First-principles data

## the reaction Cu(cyclo[CCH2CH2CHCHCH2CH2CH])(hfac)* → Cu(hfac)* + cyclo[CCH2CH2CHCHCH2CH2CH]* on Al/Cu-terminated θ-CuAl2(101), hfac: hexafluoroacetylacetonate
rev-vdW-DF2 results
remark: the saddle has no imaginary mode on a rigid slab; the barrier may be too low, as DFT didn't follow the whole path
d(Cu–C) at the transition state for the bond being cleaved: 2.32 Å
transition-state net Bader charge of the adsorbate: -2.66 e
ZPVE correction to the forward barrier height: -0.02 eV